DFT results

At the GW (G0W0@r²SCAN) level, Br$_{6}$PdSe$_{2}$ [P-1, #2] shows a theoretical smallest direct gap of 2.511 eV. At the TM level, TaPt2 [Immm] shows a density of states within about 0.2 eV of the Fermi energy of 0.508 states/eV per atom and a mean Fermi speed of 6.216 10⁵ m/s. According to N12, Cd$_{2}$PbS$_{3}$ [Imm2, #44] has an effective mass of electrons of 0.73 m_0. According to DFT-PBEsol, InAlPAs [R3m] (+3% biaxial strain in the (0001) plane, other dimensions held) has a theoretical smallest direct gap of 0.772 eV. According to DFT-HSE06, CaGeIn [P6$_{3}$/mmc, #194] has a theoretical bandgap of 0.0 eV. According to SCAN, MgO$_{2}$Zn [P3m1, #156] (-1% biaxial strain in the (0001) plane) has a volume per atom of 12 Å3/atom. According to DFT-r2SCAN, Hf3NbC4 [Pm-3m] has a density of states within about 0.2 eV of the Fermi energy of 0.180 states/eV per atom. At the DFT-PBEsol level, GaIn$_{2}$SeTe$_{2}$ [P-3m1, #164] (-1.5% biaxial strain in the (11-20) plane) shows an intrinsic resistivity at 300 K of 23 μΩ·cm. At the DFT-PBEsol level, BeHg$_{3}$S$_{3}$Te [R3m, #160] (-0.8% uniaxial strain along [1-100]) shows an energy relative to the unstrained structure of 0.231 meV per atom and a σ (uniaxial, tension positive) of -0.385 GPa. At the PET-OMat-S (machine-learned potential) level, Al$_{3}$AuCa$_{3}$Ge$_{2}$ [P-62m, #189] shows a bulk elastic modulus of 62 GPa. At the DFT-PBEsol level, OsSSb [P2$_{1}$/c, #14] shows a Debye temperature from elastic constants of 398.7 K. According to M08-SO, HfPtS$_{6}$Zr [P3m1, #156] has a theoretical smallest direct gap of 4.288 eV.